diamond (carbon), substitutional F, net charge: +2, unpaired electrons: 1; HSE (remark: from a small supercell, whose images affect the defect strongly); on-site spring constant k_min of fluorine in the most compliant direction: 7.6 eV/Å²; intermediate principal value of the onsite force-constant tensor Φii of the fluorine atom: 8.6 eV/Å²; on-site spring constant k_max of fluorine in the direction of greatest stiffness: 15.3 eV/Å²